We ran GW (G₀W₀@PBEsol) on C6H2B2Cl2S4 (space group P-1) (under 2 GPa pressure) and found that its theoretical minimum direct band gap is 4.802 eV.
We ran PBEsol on Pd3Al5 (space group Pmmm) and found that its formation energy per atom is -0.62 eV/atom.